Relaxed structures from a DFT study of the etch step F2(g) → F (on 1 O) + F (on 1 Ti) (F2 breaking its F-F bond) on bare anatase TiO2(101)

They can include metastable forms, forms that only their symmetry keeps from distorting, and reference structures, such as a clean host or a free molecule. Many lattices were held, and may come from another functional. Learned potentials proposed many of the starting structures, and made any amorphous part.

A slab (2 F, 96 O and 48 Ti atoms), relaxed in r2SCAN+rVV10 with the first 36 atoms held:
146
Lattice="11.3252 0 0 0 10.2475 0 0 0 27.5" pbc="T T F"
O 3.773 1.525 6
O 7.548 1.525 6
O 11.323 1.525 6
O 1.885 6.649 6
O 5.661 6.649 6
O 9.436 6.649 6
O 1.886 3.627 6.66
O 5.661 3.627 6.66
O 9.436 3.627 6.66
O 3.773 8.751 6.66
O 7.548 8.751 6.66
O 11.323 8.751 6.66
Ti 3.774 3.12 6.878
Ti 7.549 3.12 6.878
Ti 11.324 3.12 6.878
Ti 1.886 8.243 6.878
Ti 5.661 8.243 6.878
Ti 9.436 8.243 6.878
Ti 3.773 0.345 7.408
Ti 7.548 0.345 7.408
Ti 11.323 0.345 7.408
O 3.773 5.083 7.402
O 7.548 5.083 7.402
O 11.323 5.083 7.402
Ti 1.885 5.469 7.408
Ti 5.66 5.469 7.408
Ti 9.435 5.469 7.408
O 1.886 10.207 7.402
O 5.661 10.207 7.402
O 9.436 10.207 7.402
O 3.773 2.171 8.378
O 7.549 2.171 8.378
O 11.324 2.171 8.378
O 1.886 7.295 8.378
O 5.661 7.295 8.378
O 9.436 7.295 8.378
O 1.886 5.04 9.453
O 5.661 5.041 9.451
O 9.436 5.041 9.451
O 3.773 10.165 9.452
O 7.549 10.165 9.451
O 11.324 10.165 9.451
Ti 3.773 1.671 10.322
Ti 7.548 1.671 10.322
Ti 11.324 1.671 10.322
Ti 1.886 6.793 10.322
Ti 5.661 6.795 10.322
Ti 9.436 6.795 10.322
O 1.886 2.071 10.371
O 5.661 2.072 10.371
O 9.436 2.072 10.37
O -0.001 7.195 10.371
O 3.773 7.195 10.371
O 7.549 7.195 10.37
O 3.773 3.566 10.946
O 7.548 3.566 10.945
O 11.324 3.566 10.946
O 1.886 8.689 10.944
O 5.661 8.69 10.943
O 9.436 8.69 10.944
Ti 1.886 3.951 10.995
Ti 5.661 3.952 10.991
Ti 9.436 3.952 10.99
Ti -0.001 9.076 10.99
Ti 3.773 9.076 10.991
Ti 7.549 9.076 10.989
O 3.771 0.611 11.844
O 7.548 0.61 11.843
O 11.323 0.611 11.844
O 1.885 5.733 11.845
O 5.66 5.735 11.843
O 9.435 5.735 11.843
O 1.884 3.528 12.968
O 5.657 3.531 12.96
O 9.437 3.531 12.96
O 3.772 8.655 12.96
O 7.547 8.654 12.959
O 11.323 8.655 12.96
Ti 3.77 0.192 13.813
Ti 7.545 0.191 13.812
Ti 11.321 0.192 13.813
Ti 1.884 5.311 13.813
Ti 5.659 5.315 13.813
Ti 9.433 5.315 13.813
O 1.883 0.579 13.863
O 5.657 0.578 13.859
O 9.434 0.578 13.859
O 3.771 5.701 13.86
O 7.546 5.701 13.859
O 11.322 5.701 13.859
O 3.77 2.069 14.445
O 7.545 2.072 14.43
O 11.321 2.069 14.445
O 1.884 7.194 14.437
O 5.659 7.195 14.437
O 9.434 7.195 14.436
Ti 1.883 2.47 14.499
Ti 5.659 2.472 14.484
Ti 9.433 2.472 14.483
Ti 3.77 7.595 14.483
Ti 7.546 7.596 14.483
Ti 11.322 7.594 14.482
O 11.32 9.349 15.349
O 7.543 9.35 15.349
O 1.882 4.229 15.357
O 5.656 4.228 15.351
O 9.433 4.228 15.35
O 3.766 9.35 15.35
O 1.881 1.979 16.449
O 5.667 1.98 16.429
O 9.415 1.98 16.428
O 3.768 7.101 16.431
O 7.543 7.099 16.431
O 11.319 7.101 16.43
Ti 1.88 3.811 17.392
Ti 5.654 3.809 17.394
Ti 9.43 3.808 17.393
O 3.767 4.2 17.389
O 7.542 4.199 17.39
O 11.318 4.199 17.389
Ti 3.767 8.936 17.389
Ti 7.54 8.927 17.394
Ti 11.313 8.935 17.387
O 1.877 9.329 17.397
O 5.655 9.319 17.384
O 9.425 9.318 17.384
Ti 5.657 1.031 17.927
Ti 9.422 1.031 17.925
Ti 3.767 6.158 17.932
Ti 7.542 6.153 17.932
Ti 11.317 6.158 17.931
Ti 1.877 1.028 17.958
O 3.774 0.531 18.135
O 11.304 0.532 18.126
O 7.539 0.52 18.159
O 5.654 5.65 18.156
O 9.43 5.649 18.155
O 1.879 5.653 18.155
O 5.651 2.632 18.801
O 9.43 2.631 18.8
O 1.882 2.651 18.818
O 3.765 7.76 18.802
O 7.539 7.754 18.804
O 11.313 7.76 18.8
F 1.837 0.686 20.296
F 1.732 9.563 20.676

A slab (2 F, 96 O and 48 Ti atoms), relaxed in r2SCAN+rVV10 with the first 36 atoms held:
146
Lattice="11.3252 0 0 0 10.2475 0 0 0 27.5" pbc="T T F"
O 3.773 1.525 6
O 7.548 1.525 6
O 11.323 1.525 6
O 1.885 6.649 6
O 5.661 6.649 6
O 9.436 6.649 6
O 1.886 3.627 6.66
O 5.661 3.627 6.66
O 9.436 3.627 6.66
O 3.773 8.751 6.66
O 7.548 8.751 6.66
O 11.323 8.751 6.66
Ti 3.774 3.12 6.878
Ti 7.549 3.12 6.878
Ti 11.324 3.12 6.878
Ti 1.886 8.243 6.878
Ti 5.661 8.243 6.878
Ti 9.436 8.243 6.878
Ti 3.773 0.345 7.408
Ti 7.548 0.345 7.408
Ti 11.323 0.345 7.408
O 3.773 5.083 7.402
O 7.548 5.083 7.402
O 11.323 5.083 7.402
Ti 1.885 5.469 7.408
Ti 5.66 5.469 7.408
Ti 9.435 5.469 7.408
O 1.886 10.207 7.402
O 5.661 10.207 7.402
O 9.436 10.207 7.402
O 3.773 2.171 8.378
O 7.549 2.171 8.378
O 11.324 2.171 8.378
O 1.886 7.295 8.378
O 5.661 7.295 8.378
O 9.436 7.295 8.378
O 1.885 5.039 9.466
O 5.661 5.042 9.451
O 9.438 5.041 9.453
O -0.001 10.168 9.453
O 3.775 10.168 9.454
O 7.549 10.167 9.45
Ti -0.001 1.674 10.321
Ti 3.77 1.684 10.307
Ti 7.55 1.675 10.321
Ti 1.884 6.767 10.313
Ti 5.665 6.8 10.32
Ti 9.441 6.799 10.321
O 1.887 2.073 10.378
O 5.659 2.073 10.371
O 9.436 2.074 10.372
O 0.001 7.195 10.372
O 3.774 7.197 10.369
O 7.55 7.197 10.368
O 3.774 3.567 10.947
O 7.548 3.568 10.947
O 1.888 8.694 10.941
O 5.662 8.69 10.945
O 9.439 8.691 10.942
O 11.323 3.567 10.953
Ti 5.661 3.955 10.991
Ti 9.438 3.956 10.994
Ti 0.009 9.075 10.992
Ti 3.766 9.063 10.984
Ti 7.552 9.076 10.988
Ti 1.884 3.94 11.058
O 0.004 0.617 11.846
O 3.766 0.621 11.845
O 7.549 0.614 11.841
O 5.662 5.739 11.843
O 9.436 5.741 11.843
O 1.892 5.745 11.854
O 1.889 3.537 12.996
O 5.654 3.54 12.961
O 9.441 3.543 12.964
O 0.004 8.666 12.96
O 3.774 8.669 12.964
O 7.554 8.663 12.958
Ti 3.764 0.248 13.751
Ti 7.549 0.205 13.805
Ti 11.324 0.208 13.809
Ti 1.879 5.275 13.808
Ti 5.676 5.329 13.808
Ti 9.446 5.331 13.813
O 1.888 0.593 13.889
O 5.657 0.595 13.856
O 9.436 0.588 13.866
O 0.003 5.715 13.854
O 3.776 5.714 13.869
O 7.553 5.712 13.856
O 7.55 2.087 14.414
O 1.893 7.209 14.448
O 5.665 7.204 14.432
O 9.44 7.205 14.439
O 3.776 2.082 14.469
O 11.319 2.08 14.455
Ti 5.666 2.486 14.485
Ti 9.437 2.487 14.489
Ti 0.016 7.605 14.483
Ti 3.765 7.577 14.46
Ti 7.556 7.611 14.482
Ti 1.877 2.443 14.669
O 5.674 4.245 15.348
O 0.005 9.364 15.346
O 3.77 9.387 15.343
O 7.534 9.365 15.345
O 9.444 4.247 15.353
O 1.872 4.267 15.375
O 5.723 2.003 16.433
O 9.405 2.009 16.434
O 0.002 7.122 16.428
O 7.543 7.117 16.434
O 1.858 2.029 16.52
O 3.801 7.159 16.454
Ti 3.72 9.118 17.21
O 3.774 4.232 17.334
Ti 1.849 3.758 17.384
Ti 5.7 3.824 17.384
Ti 9.449 3.836 17.395
O 0 4.23 17.419
O 7.55 4.222 17.397
Ti 7.531 8.946 17.388
Ti 11.298 8.977 17.374
O 1.891 9.341 17.418
O 5.656 9.335 17.395
O 9.42 9.349 17.359
Ti 3.75 6.059 17.839
Ti 5.688 1.059 17.937
Ti 9.423 1.06 17.935
Ti 0.005 6.203 17.94
Ti 7.552 6.182 17.94
O 3.798 0.592 18.061
O 11.281 0.563 18.124
O 1.909 5.723 18.147
O 5.646 5.674 18.147
O 9.434 5.682 18.142
O 7.546 0.535 18.18
Ti 1.858 1 18.382
O 5.655 2.667 18.799
O 9.432 2.666 18.801
O 7.544 7.778 18.805
O 11.286 7.803 18.789
O 1.897 2.749 18.884
O 3.888 7.815 18.883
F 2.838 7.94 19.843
F 1.902 0.316 20.007

A slab (2 F, 96 O and 48 Ti atoms), relaxed in r2SCAN+rVV10 with the first 36 atoms held:
146
Lattice="11.3252 0 0 0 10.2475 0 0 0 27.5" pbc="T T F"
O 3.773 1.525 6
O 7.548 1.525 6
O 11.323 1.525 6
O 1.885 6.649 6
O 5.661 6.649 6
O 9.436 6.649 6
O 1.886 3.627 6.66
O 5.661 3.627 6.66
O 9.436 3.627 6.66
O 3.773 8.751 6.66
O 7.548 8.751 6.66
O 11.323 8.751 6.66
Ti 3.774 3.12 6.878
Ti 7.549 3.12 6.878
Ti 11.324 3.12 6.878
Ti 1.886 8.243 6.878
Ti 5.661 8.243 6.878
Ti 9.436 8.243 6.878
Ti 3.773 0.345 7.408
Ti 7.548 0.345 7.408
Ti 11.323 0.345 7.408
O 3.773 5.083 7.402
O 7.548 5.083 7.402
O 11.323 5.083 7.402
Ti 1.885 5.469 7.408
Ti 5.66 5.469 7.408
Ti 9.435 5.469 7.408
O 1.886 10.207 7.402
O 5.661 10.207 7.402
O 9.436 10.207 7.402
O 3.773 2.171 8.378
O 7.549 2.171 8.378
O 11.324 2.171 8.378
O 1.886 7.295 8.378
O 5.661 7.295 8.378
O 9.436 7.295 8.378
O 1.886 5.04 9.451
O 5.661 5.04 9.451
O 9.436 5.04 9.452
O 3.774 10.164 9.451
O 7.549 10.164 9.451
O 11.324 10.164 9.451
Ti 3.774 1.671 10.322
Ti 7.549 1.67 10.322
Ti 11.324 1.67 10.322
Ti 1.887 6.794 10.322
Ti 5.662 6.794 10.322
Ti 9.437 6.794 10.322
O 1.886 2.071 10.371
O 5.661 2.07 10.371
O 9.436 2.071 10.371
O 3.774 7.194 10.371
O 7.549 7.194 10.37
O 11.324 7.194 10.371
O 3.774 3.565 10.944
O 7.549 3.565 10.944
O 11.324 3.565 10.945
O 1.886 8.689 10.944
O 5.661 8.689 10.944
O 9.437 8.689 10.944
Ti 1.886 3.952 10.99
Ti 5.661 3.952 10.99
Ti 9.436 3.951 10.991
Ti 3.773 9.076 10.99
Ti 7.548 9.075 10.99
Ti 11.323 9.075 10.991
O 3.773 0.61 11.844
O 7.549 0.61 11.844
O 11.324 0.609 11.844
O 1.886 5.733 11.844
O 5.661 5.733 11.844
O 9.436 5.734 11.844
O 1.887 3.529 12.961
O 5.661 3.528 12.96
O 9.436 3.529 12.961
O -0.001 8.652 12.961
O 3.774 8.653 12.961
O 7.55 8.652 12.96
Ti 3.773 0.188 13.813
Ti 7.547 0.19 13.812
Ti 11.324 0.188 13.813
Ti 1.887 5.312 13.813
Ti 5.663 5.313 13.812
Ti 9.437 5.314 13.813
O 1.886 0.576 13.86
O 5.661 0.576 13.859
O 9.436 0.576 13.86
O 3.774 5.7 13.86
O 7.549 5.699 13.86
O 11.324 5.7 13.859
O 3.773 2.069 14.438
O 7.548 2.068 14.438
O 11.323 2.068 14.437
O 1.887 7.192 14.438
O 5.662 7.193 14.436
O 9.437 7.192 14.439
Ti 1.885 2.47 14.485
Ti 5.659 2.47 14.484
Ti 9.435 2.468 14.483
Ti -0.001 7.594 14.485
Ti 3.774 7.593 14.484
Ti 7.549 7.595 14.484
O 5.661 4.224 15.349
O 7.549 9.348 15.35
O 1.885 4.225 15.351
O 9.439 4.225 15.352
O 3.773 9.349 15.351
O 11.324 9.348 15.351
O 1.884 1.974 16.432
O 5.661 1.974 16.431
O 9.436 1.973 16.432
O 0 7.097 16.433
O 3.775 7.098 16.432
O 7.547 7.098 16.432
Ti 1.89 3.806 17.393
Ti 5.662 3.806 17.392
Ti 9.437 3.813 17.387
O 3.775 4.199 17.383
O 7.548 4.199 17.382
O 11.323 4.194 17.395
Ti 0 8.93 17.394
Ti 3.773 8.93 17.393
Ti 7.547 8.929 17.393
O 1.886 9.32 17.389
O 5.661 9.32 17.386
O 9.436 9.322 17.387
Ti 1.886 1.031 17.935
Ti 5.66 1.03 17.932
Ti 9.435 1.025 17.929
Ti 0.001 6.153 17.935
Ti 3.775 6.154 17.933
Ti 7.546 6.154 17.933
O 3.774 0.523 18.154
O 7.548 0.523 18.153
O 11.323 0.526 18.15
O 1.888 5.648 18.154
O 5.661 5.647 18.158
O 9.436 5.647 18.152
O 1.901 2.634 18.8
O 5.662 2.632 18.801
O 9.418 2.635 18.801
O 3.774 7.756 18.802
O 7.548 7.756 18.802
O 11.323 7.755 18.803
F 10.903 2.286 20.635
F 0.545 1.986 21.631
